The etch step (*Ge)(*GeH)2Ge(OH) + H2O(g) + H2O(g) → (*Ge)(*GeH)Ge(OH)2 + *GeH2 + H2O(g) (H2O breaking the Ge-Ge chain bond, with a second H2O as the proton's relay) on H/Ge(110) at a coverage of one H on every top-layer Ge atom (periodic slab with a lateral area of 1.36 nm²) was studied in RPBE//r2SCAN+rVV10 (remark: r2SCAN+rVV10 missed its lab check on barriers; a lower path may exist), where its barrier height ΔE‡ above the adsorbed pre-reaction complex equals 2.77 eV, its ETS (relative to separated reactants) equals 2.42 eV and its reverse barrier from the adsorbed products equals 0.96 eV.
gaseous ZrCpBr (name: bromo(cyclopentadienyl)zirconium) was studied in binary-encounter-Bethe (BEB) theory on G0W0 levels//ωB97X-D3(BJ) (remark: not checked against measurements), where its total electron impact ionisation cross-section at 8 eV equals 0.550 Å², its total electron impact ionisation cross-section at 10 eV equals 1.41 Å², its total electron impact ionisation cross-section at 12 eV equals 3.38 Å², its total electron impact ionisation cross-section at 15 eV equals 6.51 Å², its total electron impact ionisation cross-section at 20 eV equals 11.3 Å² and its total electron impact ionisation cross-section at 30 eV equals 17.5 Å².
Within HSE06 on r2SCAN geometries, Zn-doped 4H-SiC (P6₃mc, 1.3×10²¹ cm⁻³, 2.78% of Si sites substituted) (periodically repeated neutral dopants, h site coordinated by 4 C, r2SCAN lattice constants of the pristine host, site symmetry 3m, no SOC) (remark: not checked against measurements; another form is close in energy, and other methods may prefer it) is found to have a v/v0 of the valence band, unfolded, at the energy one hole per dopant would reach of 0.89, a surviving spectral weight of the unfolded band (VB, at the energy for 1 hole/dopant) of 65 %, a Zn contribution to the valence band at the one-hole-per-dopant level of 4.6 % and an undoped valence-band weight on the to-be-substituted atom at EF for a hole density equal to the dopant density of 0.7 %.
A gold-on-magnesium substitution in B1 magnesium oxide (overall spin moment 0 μB when the defect charge is +3, 1 μB when it is +2) was studied in r2SCAN meta-GGA (remark: such energies were too low in their lab check), where its vertical emission energy for radiative electron capture at charge state +3 equals 4.22 eV and its vertical photoionization energy for hole emission from charge state +3 equals 1.47 eV.
An In atom (bonded to 4 O; 3.96 Å from the defect) at an O vacancy with one H 3.2 Å away (charge -1; as H on metal; the missing O was bonded to 4 In; the metals nearest to the vacant site are In at 1.8 Å, In at 1.8 Å, In at 2.4 Å, In at 3.8 Å and In at 3.8 Å) in In-Ga-O in the amorphous phase (In:Ga at. ratio 3:1) was studied in HSE06 on r2SCAN geometries (remark: such values missed their lab check, which had only other elements; a learned potential made the glass; metals trap two of the electrons, and in HSE06 such forms are almost never as stable as charge +1), where its ¹¹⁵In quadrupolar coupling constant C_Q equals 263 MHz.
HfFI3 + HF → HfF2I2 + HI (gas-phase protonolysis) was studied in CCSD(T)//ωB97X-D3(BJ) (remark: the same calculation in ωB97M-V missed its lab check on activation energies; its basis overbinds saddles with such heavy atoms, so the barrier is probably too low), where its enthalpy barrier at 298 K with respect to the free reactants on the singlet potential energy surface equals 4.2 kJ mol⁻¹.
Lu on Hf's site next to Sn on Hf's site in monoclinic HfO2 [P21/c] (charge +1, spin 1, about C1 symmetry, nucleus: Hf with 7 O at 2.01 to 2.34 Å, 3.77 Å from the atom with the most spin) was studied in HSE06 hybrid DFT (remark: the isotropic part lacks core polarization), where its Hf-177 isotropic HFCC equals -13.0 MHz and its ¹⁷⁷Hf anisotropic hyperfine parameter b (A∥ = a + 2b) equals 0.55 MHz.
gaseous BH(NMe2) (name: (dimethylamido)hydridoboron) was studied in binary-encounter-Bethe (BEB) theory on G0W0 levels//ωB97X-D3(BJ) (remark: not checked against measurements), where its total electron impact ionisation cross-section at 8 eV equals 0.0279 Å², its total electron impact ionisation cross-section at 10 eV equals 0.315 Å², its total electron impact ionisation cross-section at 12 eV equals 0.791 Å², its total electron impact ionisation cross-section at 15 eV equals 1.67 Å², its total electron impact ionisation cross-section at 20 eV equals 3.98 Å² and its total electron impact ionisation cross-section at 30 eV equals 7.42 Å².